- In₅Ga₂AsSb₆ (space group #8), Ge replacing Ga (Ge_Ga) (next to 1 As and 3 Sb), 1 out of 6: r²SCAN (remark: doubtful) energy of substitution 0.90 eV
- Sc5Si2Bi (space group Fmmm), neutral Si-on-Bi antisite, 32-atom cell: HSE06 N(E) within ~0.4 eV of EF 0.853 states/eV per atom
- La₂H₂Cl₃I (space group #156), neutral Cl interstitial (Clᵢ), calculated in a cell of 32 atoms: r²SCAN+D3(BJ) maximum change in position of a host atom 0.403 Å
- PdNi₆ (space group #166), (112̄0) surface, film 5.0 angstroms in thickness: r²SCAN electron work function 4.45 eV